Calculated properties

transition-state theory on rev-vdW-DF2//r2SCAN+rVV10 run on amorphous SiO2 with 4.1 OH/nm², reaction O-H* + Mo(PhEt)2 → O-Mo(PhEt)(PhEt·H)* (Mo(PhEt)2 = bis(ethylbenzene)molybdenum) at a full inhibitor layer of bis(dimethylamino)dimethylsilane (bound by SiMe2(NMe2)2 + H* → SiC4H12N* + C2H7N; 2.1 per nm²), less one molecule per cell,, 1.45 nm² supercell, gas pressure 10 Pa (remark: not checked against measurements; a lower path may exist; a spectator ligand has slipped on or left its metal; an unconfirmed saddle; one patch of a glass that a learned potential made; the reference layer relaxed to a lower form; the slab has a lower form; with estimated vibrations) finished: Arrhenius activation energy referenced to the adsorbed state at 250 °C = 2.62 eV, base-10 logarithm of the unimolecular rate constant from the adsorbed state in s⁻¹ at 250 °C = -12.5, log10 kr (reverse reaction, kr in s⁻¹) at 250 °C = -2.6, log10 of the reaction probability at 250 °C = -23.8
transition-state theory on optB88-vdW//r2SCAN+rVV10 run on clean (0001) surface of ruthenium, reaction AlMe2(OiPr) → AlMe(OiPr)* + Me* (AlMe2(OiPr) = isopropoxodimethylaluminium) at a full inhibitor layer of butanethiol (bound by BuSH → C4H9S* + ½ H2; 5.7 per nm²), less one molecule per cell,, 1.57 nm² supercell, gas pressure 10 Pa (remark: not checked against measurements; from a constrained structure, not a true saddle; the top may be a constrained point on the way into the layer; with estimated vibrations) finished: Arrhenius activation energy referenced to the adsorbed state at 250 °C = 0.29 eV, base-10 logarithm of the unimolecular rate constant from the adsorbed state in s⁻¹ at 250 °C = 9.3, log10 kr (reverse reaction, kr in s⁻¹) at 250 °C = 6.2, lg(rf / s⁻¹) per site, reverse reaction excluded, T = 250 °C = 2.3
transition-state theory on HSE06-D3(BJ)//r2SCAN+rVV10 run on amorphous Al2O3 with 7.2 OH per nm², reaction O-H* + MoOCl4 → O-MoOCl3* + HCl at a full inhibitor layer of acetic acid (bound by AcOH + OH* → C2H3O2* + H2O; 5.4 per nm²), less one molecule per cell,, 1.11 nm² cell, gas at 10 Pa (remark: not checked against measurements; a surface atom is drawn up, over an unknown barrier; an unconfirmed saddle; one patch of a glass that a learned potential made; the reference layer relaxed to a lower form; the slab has a lower form; with estimated vibrations) finished: Arrhenius activation energy referenced to the adsorbed state at 400 °C = 1.82 eV, base-10 logarithm of the unimolecular rate constant from the adsorbed state in s⁻¹ at 400 °C = -0.4, log10 kr (reverse reaction, kr in s⁻¹) at 400 °C = 10.3, log10 of the reaction probability at 400 °C = -9.4
transition-state theory on r2SCAN+rVV10 run on clean (110) surface of tungsten, reaction HfCp(NMe2)3 → C11H22HfN3* + H* (by C-H scission; HfCp(NMe2)3 = (cyclopentadienyl)tris(dimethylamido)hafnium) at a full inhibitor layer of ethanethiol (bound by EtSH → C2H5S* + ½ H2; 6.1 per nm²), 1.48 nm² supercell, gas pressure 10 Pa (remark: not checked against measurements; an unconfirmed saddle; with estimated vibrations) finished: Arrhenius activation energy referenced to the adsorbed state at 250 °C = 2.53 eV, log₁₀ of the Arrhenius prefactor for the surface reaction starting from the adsorbed state, in s⁻¹, at 250 °C = 8.2, base-10 logarithm of the unimolecular rate constant from the adsorbed state in s⁻¹ at 250 °C = -16.2, log10 of the reaction probability at 250 °C = -31.5
transition-state theory on optB88-vdW//r2SCAN+rVV10 run on bare Mo(110), reaction Ru(EtCp)2 → C14H17Ru* + H* (by C-H scission; Ru(EtCp)2 = bis(ethylcyclopentadienyl)ruthenium) at a full inhibitor layer of butanal (bound by butanal → C4H7O* + ½ H2; 5.9 per nm²), less one molecule per cell,, 1.54 nm² cell, gas at 10 Pa (remark: not checked against measurements; with estimated vibrations) finished: Arrhenius activation energy referenced to the adsorbed state at 250 °C = 1.73 eV, base-10 logarithm of the unimolecular rate constant from the adsorbed state in s⁻¹ at 250 °C = -3.8, log10 kr (reverse reaction, kr in s⁻¹) at 250 °C = 6.2, log10 of the reaction probability at 250 °C = -14.4
transition-state theory on rev-vdW-DF2//r2SCAN+rVV10 run on (0001) surface of β-Si3N4 with 6.0 OH and 6.0 NH groups per square nanometre, reaction O-H* + HfCp2Cl2 → O-Hf(C5H5)2Cl* + HCl (HfCp2Cl2 = dichlorobis(cyclopentadienyl)hafnium), 1.50 nm² supercell, gas pressure 10 Pa (remark: this method missed its lab check on sticking probabilities; the saddle may be that of another motion; the slab has a lower form) finished: Arrhenius activation energy referenced to the adsorbed state at 250 °C = 0.80 eV, base-10 logarithm of the unimolecular rate constant from the adsorbed state in s⁻¹ at 250 °C = 5.2, log10 kr (reverse reaction, kr in s⁻¹) at 250 °C = 9.0, log10 of the reaction probability at 250 °C = -7.4
transition-state theory on optB88-vdW//r2SCAN+rVV10 run on clean (100)-oriented TiN surface, reaction [C5H4N]* + Ru(EtCp)2 → EtCp* + [C5H4N]Ru(EtCp)* (Ru(EtCp)2 = bis(ethylcyclopentadienyl)ruthenium) at a full inhibitor layer of pyridine (bound by pyridine → C5H4N* + ½ H2; 4.5 per nm²), less one molecule per cell,, 1.78 nm² supercell, gas pressure 10 Pa (remark: not checked against measurements; a structure isn't fully relaxed; from a constrained structure, not a true saddle; its electronic state is in doubt; with estimated vibrations) finished: Arrhenius activation energy referenced to the adsorbed state at 250 °C = 5.81 eV, base-10 logarithm of the unimolecular rate constant from the adsorbed state in s⁻¹ at 250 °C = -42.5
transition-state theory on rev-vdW-DF2//r2SCAN+rVV10 run on amorphous Ta2O5 with 4.7 OH per nm², reaction Ru(tmm)(CO)3 → Ru(tmm)(CO)2* + CO (Ru(tmm)(CO)3 = tricarbonyl(trimethylenemethane)ruthenium), 1.27 nm² cell, gas at 10 Pa (remark: this method missed its lab check on sticking probabilities; one patch of a glass that a learned potential made; the slab has a lower form) finished: Arrhenius activation energy referenced to the adsorbed state at 250 °C = 1.60 eV, base-10 logarithm of the unimolecular rate constant from the adsorbed state in s⁻¹ at 250 °C = -2.7, log10 kr (reverse reaction, kr in s⁻¹) at 250 °C = 8.0, log10 of the reaction probability at 250 °C = -14.1
transition-state theory on rev-vdW-DF2//r2SCAN+rVV10 run on bare Cu(111), reaction thiophene → C4H4S* (with its ring open), 0.88 nm² cell, gas at 10 Pa (remark: this method missed its lab check on sticking probabilities) finished: Arrhenius activation energy referenced to the adsorbed state at 250 °C = 0.73 eV, base-10 logarithm of the unimolecular rate constant from the adsorbed state in s⁻¹ at 250 °C = 4.6, log10 kr (reverse reaction, kr in s⁻¹) at 250 °C = 8.1, lg(rf / s⁻¹) per site, reverse reaction excluded, T = 250 °C = -2.1
transition-state theory on HSE06-D3(BJ)//r2SCAN+rVV10 run on amorphous HfO2 with 6.7 OH/nm², reaction [C5H7O2]* + HfCp2Cl2 → Cl* + [C5H7O2]Hf(C5H5)2Cl* (HfCp2Cl2 = dichlorobis(cyclopentadienyl)hafnium) at a full inhibitor layer of acetylacetone (enol) (bound by Hacac + OH* → C5H7O2* + H2O; 3.3 per nm²), 1.19 nm² supercell, gas pressure 10 Pa (remark: not checked against measurements; from a constrained structure, not a true saddle; one patch of a glass that a learned potential made; with estimated vibrations) finished: Arrhenius activation energy referenced to the adsorbed state at 250 °C = 2.24 eV, base-10 logarithm of the unimolecular rate constant from the adsorbed state in s⁻¹ at 250 °C = -8.1, log10 kr (reverse reaction, kr in s⁻¹) at 250 °C = -1.3, lg(rf / s⁻¹) per site, reverse reaction excluded, T = 250 °C = -15.0
transition-state theory on rev-vdW-DF2//r2SCAN+rVV10 run on amorphous TiO2 with 4.1 OH per nm², reaction O-H* + Hf(NMe2)4 → O-Hf(NMe2)3* + HNMe2 (Hf(NMe2)4 = tetrakis(dimethylamido)hafnium) at a full inhibitor layer of 3-hexyne (bound by hexyne + H* → C6H11*; 2.7 per nm²), 1.46 nm² cell, gas at 10 Pa (remark: not checked against measurements; an unconfirmed saddle; one patch of a glass that a learned potential made; with estimated vibrations) finished: Arrhenius activation energy referenced to the adsorbed state at 250 °C = 1.05 eV, base-10 logarithm of the unimolecular rate constant from the adsorbed state in s⁻¹ at 250 °C = -1.4, log10 of the reaction probability at 250 °C = -16.5
transition-state theory on r2SCAN+rVV10 run on AlN(0001) with 0.75 ML NH2 and 0.25 ML NH3 on the surface Al atoms, after the reaction N-H* + MoF6 → N-MoF5* + HF, reaction MoF5* + H2 → MoHF4* + HF, 1.00 nm² supercell, gas pressure 10 Pa (remark: not checked against measurements; a lower path may exist; the polar slab has an unscreened field; the precursor's own reaction is doubtful; the reference surface relaxed to a lower form) finished: Arrhenius activation energy referenced to the adsorbed state at 250 °C = 1.22 eV, log₁₀ of the Arrhenius prefactor for the surface reaction starting from the adsorbed state, in s⁻¹, at 250 °C = 9.6, base-10 logarithm of the unimolecular rate constant from the adsorbed state in s⁻¹ at 250 °C = -2.1, log10 of the reaction probability at 250 °C = -15.2
transition-state theory on optB88-vdW//r2SCAN+rVV10 run on Cu2O(100) surface bearing 5.6 bridging OH groups per nm², representing the native oxide of copper, reaction butanal → butanal* (bound by its C and its O), 1.43 nm² supercell, gas pressure 10 Pa (remark: r2SCAN+rVV10 missed its lab check on sticking probabilities) finished: Arrhenius activation energy referenced to the adsorbed state at 250 °C = 0.87 eV, base-10 logarithm of the unimolecular rate constant from the adsorbed state in s⁻¹ at 250 °C = 3.4, log10 kr (reverse reaction, kr in s⁻¹) at 250 °C = 5.1, lg(rf / s⁻¹) per site, reverse reaction excluded, T = 250 °C = -2.7
transition-state theory on HSE06-D3(BJ)//r2SCAN+rVV10 run on a-MoO3 with 4.1 OH/nm² (Mo native oxide model), reaction O-H* + Hf(NMe2)4 → O-Hf(NMe2)3* + HNMe2 (Hf(NMe2)4 = tetrakis(dimethylamido)hafnium) at a full inhibitor layer of (dimethylamino)trimethylsilane (bound by SiMe3(NMe2) + H* → SiC3H9* + C2H7N; 2.7 per nm²), less one molecule per cell,, 1.46 nm² supercell, gas pressure 10 Pa (remark: not checked against measurements; from a constrained structure, not a true saddle; its electronic state is in doubt; one patch of a glass that a learned potential made; the true top may be higher; with estimated vibrations) finished: Arrhenius activation energy referenced to the adsorbed state at 250 °C = 0.56 eV, base-10 logarithm of the unimolecular rate constant from the adsorbed state in s⁻¹ at 250 °C = 7.3, log10 kr (reverse reaction, kr in s⁻¹) at 250 °C = 6.2, log10 of the reaction probability at 250 °C = -1.9
transition-state theory on r2SCAN+rVV10 run on Si(100)-(2×1), with one H on each dimer atom, reaction Mo(PhEt)2 → Mo(PhEt)* + PhEt (with further changes of bonds; Mo(PhEt)2 = bis(ethylbenzene)molybdenum), 1.18 nm² cell, gas at 10 Pa (remark: this method missed its lab check on sticking probabilities; a lower path may exist; an electron probably moves on adsorption; crowded by its periodic images; from a constrained structure, not a true saddle; with estimated vibrations) finished: Arrhenius activation energy referenced to the adsorbed state at 250 °C = 2.09 eV, log₁₀ of the Arrhenius prefactor for the surface reaction starting from the adsorbed state, in s⁻¹, at 250 °C = 12.3, base-10 logarithm of the unimolecular rate constant from the adsorbed state in s⁻¹ at 250 °C = -7.8